formula	case	theory	remark	energy of a triplet state above the singlet [eV]
free-standing ZrO2 slab (parent phase: monoclinic P21/c, orientation: (-111), cation layers: 2)	bare surfaces	r²SCAN+rVV10	not checked against measurements; rough	4.5